First-principles data

Q: What does DFT (r2SCAN) give for BaPtTeS$_{6}$ in P312, no. 149?
A: The theoretical VBM–CBM gap is 0.76 eV.

Q: What does AM05 give for Cr6PdGa in Pm-3 (remark: doubtful: it includes the strain energy of another functional's geometry)?
A: The E$_{form}$ is 0.05 eV per atom.

Task: estimate the OFR2 result for MgWMn2B4 in Pmmm.
Answer: density of states within about 0.2 eV of the Fermi energy 0.504 states/eV per atom

Q: What does rVV10 give for C$_{12}$H$_{12}$N$_{2}$Te$_{2}$ in P$\bar{1}$, no. 2 (ε_[001] = -1.5%, uniaxial)?
A: The hole conductivity effective mass (directional harmonic mean) is 1.065 m₀, the energy difference ΔE with respect to the unstrained lattice is 0.098 meV per atom and the uniaxial stress σ (positive in tension) is -0.224 GPa.

Task: estimate the PET-OMat-S (machine-learned potential) result for Zn$_{3}$Pb$_{5}$Se$_{4}$Te$_{4}$ in Cm, no. 8.
Answer: E$_{form}$ -0.39 eV per atom

Q: What does SevenNet-l3i5 (machine-learned potential) give for TlCu$_{7}$O$_{4}$ in C2/m, no. 12 (remark: doubtful: it relaxed to a cell whose proportions differ from the given one's by over 8%)?
A: The E$_{form}$ is -0.45 eV per atom.

Q: What does PBEsol+SOC give for VFePdNi in P2/m, no. 10?
A: The magnetic moment is 0.62 μ_B/atom.

Task: estimate the hybrid DFT (HSE06) result for In$_{5}$AlN$_{3}$As$_{3}$ in P3m1, no. 156 ([0001], [11$\bar{2}$0] shear strain component = +4.5%).
Answer: theoretical VBM–CBM gap 0.00 eV

Q: What does hybrid DFT (HSE06) give for NpNi$_{2}$Ge$_{2}$ in P4/mmm, no. 123 (ε_[001] = +0.5%, uniaxial)?
A: The density of states within about 0.4 eV of the Fermi energy is 0.636 states/eV per atom and the largest atomic spin magnetic moment is 3.236 μ_B.

Task: estimate the hybrid DFT (HSE06) result for MgAs$_{2}$O$_{6}$ in P$\bar{3}$1m, no. 162.
Answer: theoretical VBM–CBM gap 5.36 eV

Task: estimate the HSE06+D3 result for In$_{3}$GaTeSe$_{2}$S in Cm, no. 8 (Cm chemical order, 50% hetero-pairs).
Answer: theoretical VBM–CBM gap 1.33 eV

Q: What does revTPSS give for In$_{2}$AlNAs$_{2}$ in P$\bar{3}$m1, no. 164 (remark: doubtful: it includes the strain energy of another functional's geometry)?
A: The E$_{form}$ is 0.07 eV per atom.